{"formula": "α-B", "case": "substitutional Fe atom (FeB) (6-fold site), 1 of 48 replaced", "xc": "LDA", "total magnetic moment per cell [μB]": 0.998, "maximum local spin moment [μB]": 0.591}
{"formula": "RuPt2", "sg": "I4/mmm", "case": "(001) surface, 11.7 Å film", "xc": "PBEsol", "surface formation energy [J/m²]": 1.96}
{"formula": "KNaPdSe2", "sg": "Cmc21", "case": "Fe substituting for Pd, 1 in 6", "xc": "r²SCAN+rVV10", "total magnetic moment per cell [μB]": 4, "maximum local spin moment [μB]": 3.462}
{"formula": "(010) Sc₂BiSbO₈ surface", "sg": "Cmmm", "case": "10.4 Å thick layer", "xc": "r²SCAN", "E_vac − E_VBM [eV]": 7.56}